First-principles data

According to r2SCAN+D3(BJ)-ATM, the orthorhombic Ca₃GaAl₂Sb (1 0 0) surface (space group Imm2, #44) (slab thickness = 6.5 Å) has a workfunction of 3.58 eV.
At the DFT (PBEsol) level, the CsCl-type cobalt monosilicide (1 1 0) surface (space group Pm-3m, #221) (slab thickness = 7.8 Å) shows a workfunction of 4.92 eV. In the lab, CoSi (P213) shows a work function of 4.87 eV (polycrystal).
At the SCAN level, the (1 1 0) surface plane of W (tungsten) (slab thickness = 11.2 Å) shows a workfunction of 4.87 eV. In the lab, it shows a work function of 5.3 eV (bcc, single crystal, (110) face, thermionic emission).
According to PBEsol+D3(BJ), Zn(Bi) in a sheet of Bi₂Te₃ (bismuth(III) telluride) (12.5% Zn substitution) (remark: doubtful) has a workfunction of 5.37 eV.